Simulation summary

Crystal & Case & Theory & Remark & Upper-limit estimate of log10(k∞ / s⁻¹) at T = 200 °C & Upper-limit estimate of log10(k∞ / s⁻¹) at T = 300 °C & Upper-limit estimate of log10(k∞ / s⁻¹) at T = 400 °C \\
\hline
the gas-phase reaction SbH2Et → SbH2 + Et & - & a collision-limit estimate on r2SCAN-D4//PBE0-D3(BJ) & not checked against measurements & -3.2 & 0.6 & 3.3 \\
the gas-phase reaction SiH3(NCO) → SiH3 + NCO & - & a collision-limit estimate on r2SCAN-D4//PBE0-D3(BJ) & not checked against measurements & -33.2 & -24.3 & -18.0 \\
the gas-phase reaction SiH3(tBu) → SiH3 + tBu & - & a collision-limit estimate on ωB97M-V//PBE0-D3(BJ) & not checked against measurements & -17.1 & -10.8 & -6.3 \\
gas-phase reaction As(vinyl)3 → As(vinyl)2 + vinyl & - & a collision-limit estimate on ωB97M(2)//PBE0-D3(BJ) & not checked against measurements & -13.1 & -7.5 & -3.6 \\
gas-phase reaction P(NMe2) → P + NMe2 & - & a collision-limit estimate on r2SCAN-D4//PBE0-D3(BJ) & not checked against measurements & -11.8 & -6.7 & -3.2 \\
gas-phase reaction Zn(NHMe)2 → Zn(NHMe) + NHMe & - & a collision-limit estimate on CCSD(T)//PBE0-D3(BJ) & not checked against measurements & -17.7 & -11.2 & -6.7 \\
the gas-phase reaction BCl2(SH) → BCl2 + SH & - & a collision-limit estimate on r2SCAN-D4//PBE0-D3(BJ) & not checked against measurements & -28.4 & -20.3 & -14.7 \\
the gas-phase reaction Sn(NHtBu)4 → Sn(NHtBu)3 + NHtBu & - & a collision-limit estimate on PBE0-D3(BJ) & not checked against measurements & -7.2 & -2.3 & 1.2 \\
gas-phase reaction ZnH(OEt) → Zn(OEt) + H & - & a collision-limit estimate on ωB97M(2)//PBE0-D3(BJ) & not checked against measurements & -21.1 & -14.5 & -9.9 \\
gas-phase reaction Ru(cod)(CO)3 → Ru(CO)3 + cod & cod: 1,5-cyclooctadiene & a collision-limit estimate on r2SCAN-D4//PBE0-D3(BJ) & not checked against measurements & -6.6 & -1.9 & 1.4 \\
gas-phase reaction Rh(EtCp)(chd) → Rh(chd) + EtCp & chd: 1,3-cyclohexadiene & a collision-limit estimate on ωB97M(2)//PBE0-D3(BJ) & not checked against measurements; far from the other functionals; a structure keeps a stray imaginary mode & -32.5 & -23.1 & -16.5 \\
gas-phase reaction Hf(allyl)(NMe2)3 → Hf(NMe2)3 + allyl & - & a collision-limit estimate on ωB97M(2)//PBE0-D3(BJ) & not checked against measurements & -13.2 & -7.6 & -3.6 \\